Computed values

NiCu$_3$La$_6$ (Amm2, no. 38) by DFT (PBEsol) (remark: doubtful: the cell and its end members may not have kept one structure) -> ΔH$_{mix}$ relative to La$_3$Cu$_2$ (I4/mmm) and La$_3$Ni$_2$ (I4/mmm) 0.925 meV atom⁻¹
NiCuLa$_3$ (Cmcm, no. 63) by MACE-MPA-0 (machine-learned potential) (remark: doubtful: the cell and its end members may not have kept one structure) -> ΔH$_{mix}$ relative to La$_3$Cu$_2$ (I4/mmm) and La$_3$Ni$_2$ (I4/mmm) 4.456 meV atom⁻¹